Computed values

1. (101̄4) facet of MgCl₂, top Mg atom (originally bonded to 5 Cl) carrying 2 SCH3 (the surface has 2 Cl fewer), surface area of 1.56 nm² per cell: r2SCAN+rVV10 Mg Bader charge 1.72 e, overall QTAIM (Bader) charge of the ligands -1.66 e, outward displacement of the Mg atom 0.05 Å, shortest magnesium–surface bond length 2.41 Å, remaining surface coordination of the Mg atom, ligands excluded 3